LAK ΔSCF on r2SCAN geometries gives a Hf atom (bonded to 6 O at 2.02 to 2.22 Å and 1 N at 2.59 Å; bonded to the added O; 2.6 Å into the monoclinic HfO2(010) from the electrode's outer plane) at interstitial O (2.1 Å into the monoclinic HfO2(010) from the electrode's outer plane) in a stack of metal-insulator-metal stack of monoclinic (010) HfO2 with (001) TiN electrodes (remark: atoms' shifts narrowly missed their lab check; one small model of the interface; the stack has a lower, rebuilt form; includes a wider rearrangement of the stack; atoms move off their sites; a final state screened by an electron from the metal, up to 1 eV under the poorly screened one; the oxide's binding energies are probably too high) a difference of the Hf 4f binding energy from that of gaseous HfF4 (the solid's counted from the Fermi level, and the gas's from the vacuum level) of -7.89 eV.